Simulation summary

* tetragonal Mn3Al5 [I4/mmm]: DFT-r2SCAN theoretical density 4.42 g/cm³, energy above the convex hull of competing phases -10 meV per atom, atomization energy per atom 3.74 eV atom⁻¹, total density of states (TDOS) at EF 0.29 per eV per atom
* tetragonal Ba3FeSbO7 (100) [I4mm]: r²SCAN+U ionization potential (IP) 4.07 eV
* monoclinic LiYO2 (10-1) [P21/c]: DFT-r2SCAN ionization potential (IP) 5.25 eV
* rhombohedral MgZrO3 [R-3]: derived from the RPA on formation and cohesion (on r²SCAN's orbitals) RPA-calculated energy of formation per atom of oxygen -5.60 eV
* rhombohedral ScAlCO [R-3m]: DFT-r2SCAN elastic shear modulus 130 GPa, Young's modulus E 316 GPa
* orthorhombic TmNiGa [Pnma]: DFT-r2SCAN atomic volume 17.0 Å³/atom
* monoclinic BaP3 [C2/m]: DFT-HSE06 computed band gap 1.17 eV
* hexagonal Er6MnTe2 [P-62m]: DFT-r2SCAN formation energy per atom -0.70 eV atom⁻¹